## SiAs4Se8 (F-43m, no. 216), H_{i} defect
DD-RSH-CAM results
(0/+) defect level above the top of the valence band: 1.00 eV
(0/+) defect level below the bottom of the conduction band: 0.00 eV

## DyCr6Ge6 (Amm2, no. 38), (100) face, outermost layer half a layer of DyGe2, subsurface 3 Cr
r²SCAN results
mean in-plane tensile surface stress: 0.3 N/m

## Ge0.25Ni0.75O (Fm-3m, no. 225), statistically disordered mixed crystal
r²SCAN+U results
remark: The cell didn't keep the structure that is given, since its atoms moved up to 1.4 Å from their sites and it was strained by 12%, so its values are those of a distorted form
average magnitude of the local Ni spin moment (atomic spheres): 1.63 μB

## SrP2O6 (P2_1/c, no. 14), (001) face, outermost layer Sr, subsurface O, from the bulk band edges
HSE06 results
electron affinity: -0.89 eV

## rutile GeO2, V_{O}-V_{O} pair
r²SCAN results
remark: v_O–v_O(+4) may not be converged
metastable (3+/4+) defect level above the top of the valence band: 1.02 eV

## Sr4Sn3O10 (I4/mmm, no. 139), (100) face, outermost layer Sr4Sn3O10, subsurface Sr4Sn3O10, from the bulk band edges
r²SCAN results
electron affinity: 2.34 eV

## spinel ZnGa2O4 (Fd-3m)
r²SCAN results
distance to the convex hull: 0.0 meV/atom
cohesive energy per atom: 4.66 eV atom⁻¹
theoretical density: 6.18 g/cc
expt.: density = 6.17 g/cm³ (spinel, single crystal)

## ZnScRhO4 (Imma), (110) surface, ending in half a plane of Zn over 2 O, from the bulk band edges
HSE06 results
electron affinity: 2.70 eV